Ca$_2$Pt$_2$Sb (C2/c, #15) by r²SCAN -> ΔE$_f$ -1.1 eV per atom
Rb$_{10}$Au$_4$S (R$\bar{3}$m, #166) by r²SCAN -> ΔE$_f$ -0.4 eV per atom
Pu3As2N2 (C2/m) by r²SCAN -> ΔE$_f$ -1.3 eV per atom
Y$_6$IrGe$_2$ (P$\bar{6}$2m, #189) by r²SCAN -> ΔE$_f$ -0.8 eV per atom
C$_{20}$H$_{28}$CuNa$_2$O$_{26}$ (C2/m, #12) by r2SCAN+rVV10 -> ΔE$_f$ -0.9 eV per atom
Y2ScCSb (P4/mmm) by r²SCAN -> ΔE$_f$ -0.8 eV per atom
Ca$_2$Cu$_2$ThS$_5$ (C2/m, #12) by r²SCAN -> ΔE$_f$ -1.7 eV per atom
K$_9$O$_2$Br$_3$F (P$\bar{3}$m1, #164) by r2SCAN+rVV10 -> ΔE$_f$ -1.6 eV per atom